Simulation summary

Cu(110) with one Cu atom 3.7 Å below the surface replaced by Sb
functional: r2SCAN+rVV10 on rescaled rev-vdW-DF2 geometries
remark: the same calculation in rev-vdW-DF2 missed its lab check on pure metals
substitution energy (Sb taken from gaseous SbH3 minus 3/2 H2, Cu returned to solid Cu): -0.61 eV

Ni/Si-terminated NiSi(111) with one Ni atom 0.3 Å below the surface replaced by Ag, axes b < a < c
functional: rev-vdW-DF2
remark: this method missed its lab check on pure metals
substitution energy (Ag taken from solid Ag, Ni returned to ferromagnetic solid Ni): 1.22 eV
segregation energy (from the like site 4.0 Å deep, negative if this site is favored): -1.08 eV

Si-terminated tetragonal MoSi$_{2}$(112) surface with one Si atom at 2.5 Å depth replaced by Ti
functional: r2SCAN+rVV10 on rescaled rev-vdW-DF2 geometries
remark: the same calculation in rev-vdW-DF2 missed its lab check on pure metals
substitution energy (Ti taken from solid Ti, Si returned to solid Si): 0.18 eV
segregation energy (from the like site 4.4 Å deep, negative if this site is favored): -0.40 eV

one silver atom incorporated on the tungsten sublattice of tetragonal WSi$_{2}$ at 5.1 Å below the silicon-terminated (112) face
functional: BEEF-vdW on rescaled rev-vdW-DF2 geometries
remark: the same calculation in rev-vdW-DF2 missed its lab check on pure metals
substitution energy (Ag taken from solid Ag, W returned to solid W): 3.43 eV

Cl in place of one Si atom 2.8 Å below the Si/Ti-terminated C54-TiSi2(131) surface, axes a < b < c
functional: BEEF-vdW on rescaled rev-vdW-DF2 geometries
remark: the same calculation in rev-vdW-DF2 missed its lab check on pure metals
substitution energy (Cl taken from gaseous HCl minus ½ H2, Si returned to solid Si): 2.08 eV
segregation energy (from the like site 4.6 Å deep, negative if this site is favored): 0.07 eV

Ru(0001) with one Ru atom 4.2 Å below the surface replaced by Sc
functional: BEEF-vdW on rescaled rev-vdW-DF2 geometries
remark: the same calculation in rev-vdW-DF2 missed its lab check on pure metals
substitution energy (Sc taken from solid Sc, Ru returned to solid Ru): -0.27 eV

one Mg dopant at a first-layer Pd lattice site of the Pd(111) slab
functional: BEEF-vdW on rescaled rev-vdW-DF2 geometries
remark: the same calculation in rev-vdW-DF2 missed its lab check on pure metals
substitution energy (Mg taken from solid Mg, Pd returned to solid Pd): -2.10 eV
segregation energy (from the like site 4.5 Å deep, negative if this site is favored): 0.08 eV

Al/Co-terminated CoAl(110) with one Al atom 2.1 Å below the surface replaced by Hf
functional: rev-vdW-DF2
remark: this method missed its lab check on pure metals
substitution energy (Hf taken from solid Hf, Al returned to solid Al): 0.27 eV
segregation energy (from the like site 4.1 Å deep, negative if this site is favored): -0.24 eV

Ga in place of one Si atom 5.1 Å below the Si-terminated PtSi(011) surface, axes b < a < c
functional: rev-vdW-DF2
remark: this method missed its lab check on pure metals
substitution energy (Ga taken from gaseous GaH3 minus 3/2 H2, Si returned to solid Si): -1.71 eV

Ta in place of one Rh atom 1.2 Å below the Rh(110) surface
functional: rev-vdW-DF2
remark: this method missed its lab check on pure metals
substitution energy (Ta taken from solid Ta, Rh returned to solid Rh): -2.37 eV
segregation energy (from the like site 5.2 Å deep, negative if this site is favored): -0.26 eV

Al(111) with one Al atom 2.4 Å below the surface replaced by Mg
functional: rev-vdW-DF2
remark: this method missed its lab check on pure metals
substitution energy (Mg taken from solid Mg, Al returned to solid Al): 0.09 eV
segregation energy (from the like site 4.7 Å deep, negative if this site is favored): 0.03 eV

one Al dopant at a first-layer W lattice site of the W(110) slab
functional: RPBE on rescaled rev-vdW-DF2 geometries
remark: the same calculation in rev-vdW-DF2 missed its lab check on pure metals
substitution energy (Al taken from solid Al, W returned to solid W): -0.97 eV
segregation energy (from the like site 4.4 Å deep, negative if this site is favored): -1.03 eV

one C atom filling a single Si vacancy 3.8 Å beneath the Co/Si-terminated (110) facet of CoSi$_{2}$
functional: BEEF-vdW on rescaled rev-vdW-DF2 geometries
remark: the same calculation in rev-vdW-DF2 missed its lab check on pure metals
substitution energy (C taken from gaseous CH4 minus 2 H2, Si returned to solid Si): 3.82 eV

Ru in place of one Co atom 1.9 Å below the ferromagnetic Co(0001) surface
functional: r2SCAN+rVV10 on rescaled rev-vdW-DF2 geometries
remark: the same calculation in rev-vdW-DF2 missed its lab check on pure metals
substitution energy (Ru taken from solid Ru, Co returned to ferromagnetic solid Co): 0.73 eV
segregation energy (from the like site 4.0 Å deep, negative if this site is favored): 0.08 eV

one F atom replacing one Al atom 4.7 Å under the Al-terminated (001) face of theta-phase CuAl$_{2}$, F relaxes off the site
functional: rev-vdW-DF2
remark: this method missed its lab check on pure metals
substitution energy (F taken from gaseous HF minus ½ H2, Al returned to solid Al): 0.24 eV

Ru/Si-terminated CsCl-type RuSi(110) with one Ru atom replaced by Ni at a depth of 4.2 Å
functional: rev-vdW-DF2
remark: this method missed its lab check on pure metals
substitution energy (Ni taken from ferromagnetic solid Ni, Ru returned to solid Ru): 1.00 eV

B in place of one Nb atom 0.7 Å below the Si-terminated NbSi2(10-12) surface, B relaxes off the site
functional: RPBE on rescaled rev-vdW-DF2 geometries
remark: the same calculation in rev-vdW-DF2 missed its lab check on pure metals; metastable, as the impurity lies over 1 eV lower away from the site
substitution energy (B taken from gaseous BH3 minus 3/2 H2, Nb returned to solid Nb): 2.39 eV

amorphous TiB$_{2}$ with one Ti atom replaced by Ru, mean over sites
functional: r2SCAN
remark: not checked against measurements; a learned potential made the glass
substitution energy (against bulk Ru and bulk Ti): 1.23 eV

substitutional Zn at a top-layer Si site of Co/Si-terminated CoSi(100)
functional: rev-vdW-DF2
remark: this method missed its lab check on pure metals; the clean slab may be magnetic
substitution energy (Zn taken from solid Zn, Si returned to solid Si): 0.93 eV

substitutional F at a top-layer Al site of the Al-terminated γ-TiAl(110) surface, indices of the four-atom cell, F relaxes off the site
functional: BEEF-vdW on rescaled rev-vdW-DF2 geometries
remark: the same calculation in rev-vdW-DF2 missed its lab check on pure metals
substitution energy (F taken from gaseous HF minus ½ H2, Al returned to solid Al): -0.42 eV
segregation energy (from the like site 5.5 Å deep, negative if this site is favored): -2.25 eV

W in place of one N atom 4.8 Å below the N-terminated ε-TaN(10-11) surface, W relaxes off the site
functional: BEEF-vdW on rescaled rev-vdW-DF2 geometries
remark: the same calculation in rev-vdW-DF2 missed its lab check on pure metals; metastable, as a structure with a displaced host atom lies over 1 eV lower
substitution energy (W taken from solid W, N returned to gaseous NH3 minus 3/2 H2): 9.59 eV

Cu in place of one Si atom 0.4 Å below the Si-terminated ZrSi2(021) surface, axes c < a < b, Cu relaxes off the site
functional: r2SCAN+rVV10 on rescaled rev-vdW-DF2 geometries
remark: the same calculation in rev-vdW-DF2 missed its lab check on pure metals
substitution energy (Cu taken from solid Cu, Si returned to solid Si): -0.11 eV
segregation energy (from the like site 5.3 Å deep, negative if this site is favored): -1.21 eV

Ag substituting for one Ta atom at a depth of 3.3 Å in Si-terminated TaSi$_{2}$(10$\bar{1}$2)
functional: RPBE on rescaled rev-vdW-DF2 geometries
remark: the same calculation in rev-vdW-DF2 missed its lab check on pure metals
substitution energy (Ag taken from solid Ag, Ta returned to solid Ta): 3.29 eV
segregation energy (from the like site 4.2 Å deep, negative if this site is favored): -0.41 eV

As substituting for one Ni atom at a depth of 3.8 Å in Si-terminated NiSi$_{2}$(111)
functional: r2SCAN+rVV10 on rescaled rev-vdW-DF2 geometries
remark: the same calculation in rev-vdW-DF2 missed its lab check on pure metals
substitution energy (As taken from gaseous AsH3 minus 3/2 H2, Ni returned to ferromagnetic solid Ni): 4.25 eV